Computed values

compound & theory & remark & result \\
\hline
Be0.5Ta0.5O1.5N0.17/GaN stack & r2SCAN with hybrid band edges & a learned potential made the glass; this method failed a lab check: barrier for electrons & conduction band offset of Be0.5Ta0.5O1.5N0.17 with respect to GaN 1.39 eV \\
Na0.5K0.5TaO3/KNbO3 interface on a (001) Na0.5K0.5TaO3 substrate & a dielectric-dependent hybrid with spin–orbit coupling & - & valence band offset of Na0.5K0.5TaO3 with respect to KNbO3 -0.188 eV; calculated band gap E_g of Na0.5K0.5TaO3 3.946 eV; calculated band gap E_g of KNbO3 2.956 eV \\
Nd0.9Al0.1O1.5/GaN stack & DFT-r2SCAN & a learned potential made the glass & insulator density 6.388 g/cm^3; insulator's high-frequency relative permittivity ε_∞ 4.019 \\
film of SiO2(101) [P41212] on orthorhombic CaBr2(110) & r2SCAN+rVV10 & - & ideal work of separation 1.74 J/m²; shortest nearest-neighbor distance across the interface 2.10 angstrom; interfacial dipole shift 1.94 eV \\
cubic Nb(110) on top of orthorhombic Si2N2O(110) & r2SCAN+rVV10 with HSE06 band edges & this method failed a lab check: a barrier's change between two metals on one substrate & E_c − E_F at the interface 3.27 eV; E_F − E_v at the interface 3.38 eV \\
film of hexagonal BaTiSi3O9(0001) on rhombohedral Bi2Te2Se(0001) & r2SCAN+rVV10 & - & ideal work of separation 0.27 J/m²; shortest nearest-neighbor distance across the interface 2.84 angstrom; interfacial dipole shift -0.23 eV \\
bilayer with W0.25Mo0.75S2 on top of HfS2 & r2SCAN+rVV10 with HSE06 band edges & - & conduction band offset of W0.25Mo0.75S2 with respect to HfS2 0.759 eV \\
film of tetragonal Sr4As2O(101) on trigonal Ge2Sb2Te5(0001) & r2SCAN+rVV10 with HSE06 band edges & - & valence band offset of Sr4As2O with respect to Ge2Sb2Te5 -0.11 eV; conduction band offset of Sr4As2O with respect to Ge2Sb2Te5 1.30 eV \\
F-43m ZnS(110) on Pa-3 MgSe2(110) & r2SCAN+rVV10 & - & ideal work of separation 0.62 J/m²; shortest nearest-neighbor distance across the interface 2.41 angstrom; interfacial dipole shift 0.16 eV \\
P4/mmm K2PtCl4(201) on P21/c HfO2(10-1) & r2SCAN+rVV10 & - & ideal work of separation 0.58 J/m²; shortest nearest-neighbor distance across the interface 2.57 angstrom; interfacial dipole shift -0.65 eV \\
Fe(110) on CaF2(111) (fluorite structure) & r2SCAN+rVV10 & - & interlayer distance at the interface 2.34 angstrom \\
tetragonal TaP(001) on top of cubic ScN(100) & r2SCAN+rVV10 with HSE06 band edges & this method failed a lab check: a barrier's change between two metals on one substrate & E_c − E_F at the interface 0.23 eV; E_F − E_v at the interface 0.69 eV \\
film of orthorhombic CaPtO3(110) on monoclinic ScNbO4(110) & r2SCAN+rVV10 with HSE06 band edges & - & valence band offset of CaPtO3 with respect to ScNbO4 1.29 eV; conduction band offset of CaPtO3 with respect to ScNbO4 -0.74 eV \\
NbPd3 contact on Ge(001) & DFT-r2SCAN & - & energy per unit interface area 0.24 J/m² \\
Pa-3 PdAs2(100) on P4/nmm SnO(001) & r2SCAN+rVV10 with HSE06 band edges & this method failed a lab check: a barrier's change between two metals on one substrate & E_c − E_F at the interface -0.16 eV; E_F − E_v at the interface 0.41 eV \\
film of tetragonal SnO2(110) on tetragonal MgGeP2(110) & r2SCAN+rVV10 & - & ideal work of separation 1.81 J/m²; shortest nearest-neighbor distance across the interface 1.62 angstrom; interfacial dipole shift 0.71 eV \\